Calculated properties

Li31Cu(CN2)16 in I-42m, tetragonal; DFT-HSE06; calculated bandgap energy 4.22 eV
La2Co9Si in Immm, orthorhombic; DFT-r2SCAN; calculated bandgap energy 0.00 eV
L12 yttrium trialuminide; DFT (LDA); B0 86 GPa
Ta4NbC5 in I4/m, tetragonal; DFT-r2SCAN; volume 11.1 Å³ per atom
Mg5NiO6 in Amm2, orthorhombic; r²SCAN+U; volume 11.0 Å³ per atom
Na2Li6Ir6As7 in P-6; r²SCAN+rVV10; net magnetic moment μ 0.00 μB per atom
MnFe3Al in P2_1/c, monoclinic; DFT-r2SCAN; net magnetic moment μ 2.17 μB per atom
KCuIr2O6 in P-31m, trigonal; DFT-r2SCAN; shear modulus 19 GPa; tensile modulus 50 GPa
bixbyite lanthanum(III) oxide, (111) surface; DFT-r2SCAN (remark: on (111), next to La and O); H2 dissociation barrier starting from the gas-phase molecule at the r2SCAN level 0.28 eV; kinetic barrier to dissociation of surface-bound H2 with the r2SCAN meta-GGA 0.38 eV; DFT-r2SCAN transition-state energy for bond cleavage in H2 0.28 eV
beryllium silicon nitride in Pmc2_1, orthorhombic; r²SCAN, without spin-orbit coupling, over all directions; effective mass of electrons 0.47 mₑ
Cu4Ga3AlTe8 in P-4, tetragonal, V(Cu); a hydrogen-like model (on r²SCAN+rVV10's band mass) (remark: a hydrogen-like estimate); acceptor energy level EA measured from the top of the valence band 0.03 eV; depth of the defect's deepest level from the nearer band edge 0.03 eV
CsInO2 in R-3m, rhombohedral; DFT-HSE06; calculated bandgap energy 3.60 eV
Sc3Zr4Ge6Te in Pmmn, orthorhombic; r²SCAN+rVV10; shear modulus 57 GPa; tensile modulus 143 GPa
Pt2B in P-3m1, trigonal; vdW-DF-cx; volume 13.1 Å³ per atom
KZrO2 in R-3m, rhombohedral; DFT-r2SCAN; theoretical density 4.77 g/cm^3; energy relative to competing phases 189 meV/atom; atomization energy per atom 5.67 eV per atom; D(EF) 0.34 per eV per atom
Ga8Se9 in P3m1, trigonal; DFT-HSE06; calculated bandgap energy 1.53 eV
NaCoTiO4 in P2_1/m, monoclinic; DFT-r2SCAN; E_f -2.33 eV per atom
manganese disilicide in I4/mmm, tetragonal, wavelength: 633, thickness: 10; r²SCAN, from the optical spectrum; intraband plasma frequency 2.95 eV
KAlSiO4 in I-4, tetragonal; DFT-r2SCAN; theoretical density 2.44 g/cm^3; energy relative to competing phases 19 meV/atom; atomization energy per atom 5.92 eV per atom; vs observed: KAlSiO4 (kalsilite, P63): density 2.6 g/cm³
Si5O4N4 in Pmn2_1, orthorhombic, (101) surface; DFT-r2SCAN (remark: may be polar); surface energy 2.19 J m⁻²
Na3LiCd4Al4P8 in P1, triclinic, (101) surface; DFT-r2SCAN; surface energy 0.57 J m⁻²
Rb17Na6InAl8F48 in R3m, rhombohedral; derived from HSE06, and from the study of self-trapping (r²SCAN, with the carrier's self-interaction removed), with any spin-orbit correction; calculated band gap (including any spin-orbit correction) minus the self-trapped hole level depth 1.89 eV
Mg3NiO4 in Pmmn, orthorhombic; r²SCAN+U; theoretical density 4.02 g/cm^3; energy relative to competing phases 270 meV/atom
BeSiAs2 in Pna2_1, orthorhombic; r²SCAN+rVV10; shear modulus 63 GPa; tensile modulus 152 GPa